Computed values

## bare Ru(0001), C atom (in C2H6N; bonded to 3 H and N; one of 2 alike) of reacted Ta(NMe2)5 (split into C8H24N4Ta (on Ru) and C2H6N (on Ru)), coverage 0.99 per nm²
r2SCAN+rVV10 results
remark: other products may be lower
shortest bond length C-H: 1.09 Å
longest bond length C-H: 1.11 Å
bond length C-N: 1.47 Å
height above the adsorbate-free surface's top heavy atom: 2.6 Å